Simulation summary

Task: estimate the PW91 result for manganese cobalt gallium silicide (Mn3Co6Ga2Si) (space group I4/mmm) (+1% biaxial strain in the (001) plane).
Answer: net spin moment 1.09 μB per atom

Q: What does PW91 give for Cu2Mn2AsBi (space group P4mm)?
A: The net spin moment is 1.35 μB per atom.

Q: What does PBE+D3(BJ) give for VMo2S3Se3 (space group P3m1) (on the lattice of NbMo2S3Se3)?
A: The net spin moment is 0.08 μB per atom.

Task: estimate the PBEsol result for cadmium manganese telluride (CdMnTe2) (space group Cm) (-1.5% uniaxial strain along [100]).
Answer: net spin moment 0.00 μB per atom